Calculated properties

Tl2CrF6 (P-3m1)
functional: r2SCAN+U
hole mass (in the ab plane): 2.7 m_e
hole mass (along c): 21 m_e

Mg5PdAu2Sn2 (P4/mbm)
functional: DFT (r2SCAN)
electrons per atom (filled shells, Sn 5p): 3.3
band centre from the Fermi level (filled shells, Sn 5p): -2.87 eV

Ba2SnTaO6 (I4/m)
functional: DFT (r2SCAN)
volume: 14.9 Å³/atom

Sc3Hf2Sb3 (P63/mcm)
functional: DFT (r2SCAN)
permittivity at 633 nm (ε1): 2.4
permittivity at 633 nm (ε2): 12

Ru2TeSe3 (Pm)
functional: hybrid DFT (HSE06)
calculated band gap: 0.00 eV

Rb2BeH4 (Pnma)
functional: r2SCAN + spin-orbit coupling
valence spin splitting: 0.00 meV
valence spin splitting coefficient α: 0.00 eV Å
conduction spin splitting: 0.00 meV
conduction spin splitting coefficient α: 0.00 eV Å

ScPd6Sn (P4/mmm)
functional: DFT (r2SCAN)
unscreened plasma energy of free electrons: 3.83 eV
least unscreened plasma energy over polarisations: 3.73 eV
plasmonic quality −ε1/ε2 at 633 nm: 0.04
sunlight absorbed by an opaque piece: 40 %
daylight through a 10 nm film: 17 %
width of hyperbolic range: 0.00 eV

Cr2SbTe6 (P-31m)
functional: r2SCAN+rVV10
elastic constant (C11): 92.1 GPa
elastic constant (C12): 27.3 GPa
elastic constant (C13): 33.9 GPa
elastic constant (C33): 64.8 GPa
elastic constant (C44): 19.7 GPa
elastic constant (C15): 10.6 GPa